Calculated properties

Hg7Sb2OF14 in P1 by r2SCAN with independent particles and HSE06's gap => ion-clamped dielectric constant within the independent-particle approximation (IPA) 3.57, Vd 7.1, difference in optical absorption threshold between polarizations 0.61 eV, maximum theoretical power conversion efficiency (PCE) of a solar absorber layer 500 nm thick 5.9 %, absorption coefficient at 589 nm 0.00 per μm